{"compound": "low-density a-InGaZnO₄ (ρ = 4.75 g/cm³)", "system": "H atom (neighbours Ga at 1.82 Å (which has 3 O); nearest O at 2.50 and 2.68 Å; H at 0.884 Å) at an O vacancy holding two H (charge +1; as H2; the missing O was bonded to 2 In, 1 Ga and 1 Zn; nearest metals Zn at 2.2 Å, Ga at 2.3 Å, In at 2.6 Å, In at 2.6 Å and Ga at 3.2 Å)", "method": "LAK on r2SCAN geometries", "remark": "a learned potential made the glass; this form is never the stable one in HSE06", "s-orbital spin population in the atom's PAW sphere [electrons]": 0.015}